Simulation summary

Ca3B2S6 [C2/c] by r2SCAN → dimensionless Fröhlich coupling strength for electrons 3.27, e⁻ polaron binding energy 116 meV, polaron effective mass m*_p (electron) 3.7 m_e